DFT results

Task: estimate the hybrid DFT (HSE06) result for an O vacancy near the SiO2/Al0.25Ga0.75N interface, polar faces of Al0.25Ga0.75N (3.0 Å into the amorphous SiO2 from interface 1, the metal face, (0001), of Al0.25Ga0.75N against SiO2, total charge 0, reaction: Si-Si + H2O → Si-OH + H-Si) (remark: one path at one site in one model; may include a change elsewhere in the stack; not checked against measurements).
Answer: final-state energy on the reaction path, measured from the unreacted neutral site and isolated H2O -0.57 eV